At the r²SCAN+rVV10 level, O3 Sr4 [R3̄m] shows a formation energy from the elements of -2.5 eV/atom.
According to rev-vdW-DF2, Ag5 Br2 Cl4 [R3̄m] has a formation energy from the elements of -0.4 eV/atom.
According to r²SCAN, B4 Hf1 Mg1 [P6/mmm] has an electron-phonon resistivity at 300 K of 7 μΩ·cm.
At the r²SCAN level, As2 Be8 Ge1 Se7 Si2 [Pmm2] shows a crystal density of 4.16 g cm⁻³, a decomposition energy ΔE_d (compound minus competing phases) of 24 meV/atom and an atomisation energy per atom of 4.04 eV/atom.
At the HSE level, MoO3 [I4/m] (temperature: 300) shows a κ_ph at 300 K along the most thermally conductive direction, from the BTE at the HSE06 level of 6.80 W/(m·K), a directionally averaged lattice thermal conductivity κ_L of the isotopically pure crystal at 300 K from the HSE06 phonon BTE of 3.58 W/(m·K), a fraction of the scattering of heat-carrying phonons arising from four-phonon (4ph) processes in an HSE06 Boltzmann transport calculation at 300 K of 13.6 %, a phonon mean free path at 50% cumulative lattice thermal conductivity at 300 K (BTE, HSE06) of 9.2 nm, an aa component of the lattice thermal conductivity tensor at 300 K (phonon Boltzmann equation, DFT-HSE06) of 1.92 W/(m·K) and a HSE06 phonon thermal conductivity in the b direction at 300 K from Boltzmann transport theory of 1.92 W/(m·K).
At the r²SCAN level, the Cd1 Hg5 S6 (112̄0) surface [P31m] shows a surface formation energy of 0.2 J m-2.
According to HSE, cubic trihafnium tetranitride has a calculated min. direct gap of 1.95 eV, a crystal density of 13.08 g cm⁻³ and a decomposition energy ΔE_d (compound minus competing phases) of 84 meV/atom. Measurements on Hf3N4 (I-43d) find a band gap of 1.8 eV (cubic (c-Hf3N4)) and a density of 13.06 g/cm³ (cubic (c-Hf3N4)).
At the HSE level, Al1 Be4 P1 Se4 [Cmc2₁] shows a calculated E_gap of 3.7 eV.